With ωB97M-V/SMD//B3LYP-D4 with no outer waters, we obtain for the aqueous conversion of [Fe(NH3)3(OH)(H2O)2]²⁺ (octahedral, sextet) to [Fe(NH3)3(OH)(H2O)]²⁺ (trigonal bipyramidal, sextet) (equation balanced using liquid H2O) (remark: not checked against measurements) a standard Gibbs energy difference (products − reactants) at 25 °C of 16.6 kJ mol⁻¹.
Calculations on the aqueous conversion of [CrF(OH)3(H2O)2]⁻ (octahedral, quartet) to [CrF(OH)3(H2O)]⁻ (square pyramidal, quartet) (equation balanced using liquid H2O) with PBE0-D3(BJ)/SMD//B3LYP-D4 with no outer waters (remark: not checked against measurements) yield a standard Gibbs energy difference (products − reactants) at 25 °C of 12.6 kJ mol⁻¹.